crystal; symmetry; theory; remark; formation energy [eV/atom]
WCaF6; Fm-3m, cubic; PBEsol; -; -2.87
Cu3ScMg2; P4/mmm, tetragonal; r2SCAN; -; -0.13
CsIF; I4/mmm, tetragonal; HSE06; -; -1.87
WSr2O5; C2/c, monoclinic; SOGGA; doubtful: it includes the strain energy of another functional's geometry; -2.70
MgZnHfO4; Imma; PBEsol; -; -2.68
In4SiGe3O14; R-3m, rhombohedral; r2SCAN+D3(BJ)-ATM; -; -2.02
ZnRhIrSi; F-43m, cubic; vdW-DF-C09; -; -0.58
Hf4S3Se3Te2; P3m1, trigonal; r2SCAN+rVV10; -; -1.51
ZrHf3H8; I4/mmm, tetragonal; LDA; -; -0.73
AlLaCl6; Fm-3m, cubic; PET-MAD-S 1.6 (machine-learned potential); -; -2.12
Cu2SnS2Se; Imm2; HSE06; -; -0.43
GaAgMg2S4; I-42m, tetragonal; r2SCAN; -; -1.16
TiZrPb2O6; Cm, monoclinic; r2SCAN; -; -2.62
GaZnHf4N2; P-6m2, hexagonal; SevenNet-0 (machine-learned potential); -; -1.08
KLaTe2; R3m; PBEsol; -; -1.42
Ag6TeO6; R-3, rhombohedral; WC; doubtful: it includes the strain energy of another functional's geometry; -0.32